Calculated properties

Compound & System & Method & Remark & Infrared intensity I$_{⊥}$ (per cell, field perpendicular to the surface plane) [km/mol] \\
\hline
bare Si(100), with buckled dimers (p(2×2)) & band of the Si-Cl stretch of Cl bonded to Si (mixed with the motion of the slab's own bonds; one mode per cell) at the reacting site after the step SiMe3Cl → SiMe3* + Cl*, 1.2 nm² cell & r2SCAN+rVV10 & not checked against measurements; this method's intensities are noisy on Si and Ge, and weak ones by twofold or more; the product may have lower forms & 14 \\